ordered HgTe0.25S0.25Se0.5 (space group Pm) / DFT (PBEsol) / density: 7.900 g/cm³ / ⟨dNN⟩: 2.618 angstrom / a: 7.146 angstrom / b lattice parameter: 4.362 angstrom / cell length c: 7.553 angstrom / β angle of the conventional unit cell: 90.02 degrees
Bi1 Hg1 Li2 (space group F-43m) / DFT (PBEsol) / density of states within about 0.2 eV of the Fermi energy: 0.581 states/eV per atom / average Fermi velocity: 5.228 10⁵ m/s
B1 lithium chloride, at 3 GPa / RPBE / harmonic average of the effective mass of holes over crystal directions: 1.280 m0
ordered Rb0.5Li0.5TaO3 (space group Pmm2), +2% uniaxial strain along [100], other dimensions held / DFT (PBEsol) / ⟨dNN⟩: 2.030 angstrom / minimum first-shell distance around Li: 1.983 angstrom / first-shell Li bond distance (max.): 2.102 angstrom
Mo2Se3Te (space group P3m1), -1% uniaxial strain along [11-20] / SevenNet-0+D3(BJ) (machine-learned potential) / cell volume per atom: 21 A^3/atom
As1 Rb1 Se2 Sr3 (space group P4/mmm) / r2SCAN meta-GGA / calculated band gap: 0.0 eV
ordered Cd0.75Zn0.25S0.25Se0.75 (space group Pm) / PET-OMat-S (machine-learned potential) / ΔHf: -0.6 eV/atom
Ca2MnFeSi2 (space group P-4m2) / SevenNet-0 (machine-learned potential) / stiffness matrix element C44: 30.80 GPa
rutile germanium(IV) oxide, -3.6% uniaxial strain along [001] / rigid-ion Morse (force field) / energy difference ΔE with respect to the unstrained lattice: 19.64 meV per atom / σ_uniaxial (tensile > 0): -19.14 GPa
Al3 As1 P2 (space group C222) / GFN1-xTB (tight binding) / ΔE vs. I-4m2 order: -4.824 meV per atom
YAl3N4 (space group Cmmm), +3% biaxial strain in the (001) plane / DFT (PBE) (remark: doubtful) / frequency of the lowest Γ-point optical mode (negative values denote imaginary frequencies): -67.91 cm^-1
Al5GaP6 (space group P31m), -1.6% biaxial strain in the (0001) plane / DFT (PBE) / εzz (z normal to the (0001) plane): 0.769 %